Computed values

Formula & Space group & Functional & Result \\
\hline
Ti2CrGa & P4/mmm & r2SCAN meta-GGA & density of electronic states at εF 0.39 per eV per atom \\
NaLiCu₂I₄ & I4̄2m & r2SCAN+rVV10 & volume per atom 31 Å³/atom \\
MgHfIr₂ & P4/mmm & r2SCAN meta-GGA & absorptive part of the interband relative permittivity at 3 eV 11; absorptive part of the interband relative permittivity at 5 eV 14 \\
Zr6NbZn5 & Immm & r2SCAN meta-GGA & bare plasma frequency ωpl 2.58 eV; Fermi velocity vF (rms) 2.34 ×10⁵ m/s; bulk resistivity × electron mean free path 18.1 ×10⁻¹⁶ Ω m²; minimum plasma energy ħω_p 2.46 eV; largest principal plasma frequency 2.65 eV; ρ × λ (best axis) 17.1 ×10⁻¹⁶ Ω m² \\